First-principles data

GaPd₄Sr₂As₃ in P4̄m2 by r2SCAN → magnitude of e²qQ/h at the Ga site 22.4 MHz, highest nuclear quadrupole resonance frequency of gallium 11.2 MHz
Ba₆Ge₂O in P2₁/c by r2SCAN → magnitude of e²qQ/h at the O site 0.640 MHz, highest nuclear quadrupole resonance frequency of oxygen 0.186 MHz
Na2AuAs in Cmcm by r2SCAN → magnitude of e²qQ/h at the As site 69.4 MHz, highest nuclear quadrupole resonance frequency of arsenic 34.8 MHz
ZrKS₂F in P2₁/m by r2SCAN → magnitude of e²qQ/h at the Zr site 19.7 MHz, highest nuclear quadrupole resonance frequency of zirconium 5.84 MHz, principal EFG component Vzz at the F site 3.42 ×10²¹ V/m², EFG asymmetry parameter η at the F site 0.19
Ru₅Zr₂HfSi₂ in P4/mbm by r2SCAN → magnitude of e²qQ/h at the Zr site 15.1 MHz, highest nuclear quadrupole resonance frequency of zirconium 4.53 MHz, principal EFG component Vzz at the Si site -0.73 ×10²¹ V/m², EFG asymmetry parameter η at the Si site 0.74
NiSr₂TeO₆ in Fm3̄m by r2SCAN+U → magnitude of e²qQ/h at the O site 7.45 MHz, highest nuclear quadrupole resonance frequency of oxygen 2.24 MHz
Ti₂Ca₂BaH₁₄ in I4/mmm by r2SCAN → magnitude of e²qQ/h at the Ca site 0.269 MHz, highest nuclear quadrupole resonance frequency of calcium 0.058 MHz, principal EFG component Vzz at the Ti site -3.23 ×10²¹ V/m², EFG asymmetry parameter η at the Ti site 0.00, magnitude of e²qQ/h at the Ti site 19.3 MHz, highest nuclear quadrupole resonance frequency of titanium 4.13 MHz
KMoO₆P in Fddd by r2SCAN → magnitude of e²qQ/h at the Mo site 3.69 MHz, highest nuclear quadrupole resonance frequency of molybdenum 0.985 MHz, principal EFG component Vzz at the P site 2.64 ×10²¹ V/m², EFG asymmetry parameter η at the P site 0.96
Cs₂S₂ in P4₁2₁2 by r2SCAN+rVV10 → magnitude of e²qQ/h at the S site 45.8 MHz, highest nuclear quadrupole resonance frequency of sulfur 22.9 MHz
PdCaSb in Pnma by r2SCAN → magnitude of e²qQ/h at the Pd site 66.5 MHz, highest nuclear quadrupole resonance frequency of palladium 19.9 MHz, principal EFG component Vzz at the Sb site 11.2 ×10²¹ V/m², EFG asymmetry parameter η at the Sb site 0.15, magnitude of e²qQ/h at the Sb site 147 MHz, highest nuclear quadrupole resonance frequency of antimony 43.9 MHz
Al₂Y₅Ge in I4/mcm by r2SCAN → magnitude of e²qQ/h at the Ge site 5.01 MHz, highest nuclear quadrupole resonance frequency of germanium 0.835 MHz
NbTa₂Sc₃C₆ in C2/m by r2SCAN → magnitude of e²qQ/h at the Nb site 23.2 MHz, highest nuclear quadrupole resonance frequency of niobium 3.87 MHz
CrMgSi₂O₆ in C2/c by r2SCAN+U → magnitude of e²qQ/h at the Cr site 17.2 MHz, highest nuclear quadrupole resonance frequency of chromium 9.56 MHz, principal EFG component Vzz at the Si site -3.36 ×10²¹ V/m², EFG asymmetry parameter η at the Si site 0.31
GaZnSc₄O in Cmcm by r2SCAN → magnitude of e²qQ/h at the Ga site 3.64 MHz, highest nuclear quadrupole resonance frequency of gallium 1.83 MHz, principal EFG component Vzz at the O site 3.85 ×10²¹ V/m², EFG asymmetry parameter η at the O site 0.00, magnitude of e²qQ/h at the O site 2.38 MHz, highest nuclear quadrupole resonance frequency of oxygen 0.714 MHz
Zn₂MgCa₂ in Immm by r2SCAN → magnitude of e²qQ/h at the Mg site 8.28 MHz, highest nuclear quadrupole resonance frequency of magnesium 2.49 MHz, principal EFG component Vzz at the Zn site 2.77 ×10²¹ V/m², EFG asymmetry parameter η at the Zn site 0.55, magnitude of e²qQ/h at the Zn site 8.17 MHz, highest nuclear quadrupole resonance frequency of zinc 2.33 MHz
Zn₂KRbBr₆ in C2/c by r2SCAN+rVV10 → magnitude of e²qQ/h at the K site 2.77 MHz, highest nuclear quadrupole resonance frequency of potassium 1.51 MHz, principal EFG component Vzz at the Zn site -5.37 ×10²¹ V/m², EFG asymmetry parameter η at the Zn site 0.45, magnitude of e²qQ/h at the Zn site 15.9 MHz, highest nuclear quadrupole resonance frequency of zinc 4.58 MHz
CoMgP₂O₇ in P2₁/c by r2SCAN+U → magnitude of e²qQ/h at the Co site 88.4 MHz, highest nuclear quadrupole resonance frequency of cobalt 18.3 MHz
Sr₆CaZrB₆O₁₈ in R3̄ by r2SCAN → magnitude of e²qQ/h at the Ca site 1.03 MHz, highest nuclear quadrupole resonance frequency of calcium 0.221 MHz, principal EFG component Vzz at the Zr site 3.72 ×10²¹ V/m², EFG asymmetry parameter η at the Zr site 0.00, magnitude of e²qQ/h at the Zr site 15.8 MHz, highest nuclear quadrupole resonance frequency of zirconium 4.75 MHz
Ni₂Ca₂Si in Immm by r2SCAN → magnitude of e²qQ/h at the Ni site 17.7 MHz, highest nuclear quadrupole resonance frequency of nickel 8.97 MHz, principal EFG component Vzz at the Si site 3.54 ×10²¹ V/m², EFG asymmetry parameter η at the Si site 0.49
CsNaThBr6 in P-31c by r2SCAN+rVV10 → magnitude of e²qQ/h at the Na site 0.042 MHz, highest nuclear quadrupole resonance frequency of sodium 0.021 MHz, principal EFG component Vzz at the Th site -4.91 ×10²¹ V/m², EFG asymmetry parameter η at the Th site 0.00, magnitude of e²qQ/h at the Th site 369 MHz, highest nuclear quadrupole resonance frequency of thorium 111 MHz
Ti₂MnNa₃Se₆ in P1̄ by r2SCAN → magnitude of e²qQ/h at the Ti site 14.5 MHz, highest nuclear quadrupole resonance frequency of titanium 2.87 MHz
NaZn₂HP₂O₈ in P1̄ by r2SCAN → magnitude of e²qQ/h at the H site 0.196 MHz, highest nuclear quadrupole resonance frequency of hydrogen 0.154 MHz
CrIn₄Cl₆ in P4/mnc by r2SCAN+U+rVV10 → magnitude of e²qQ/h at the Cr site 31.8 MHz, highest nuclear quadrupole resonance frequency of chromium 15.9 MHz
ScZrFeCo in P4mm by r2SCAN → magnitude of e²qQ/h at the Co site 23.3 MHz, highest nuclear quadrupole resonance frequency of cobalt 4.99 MHz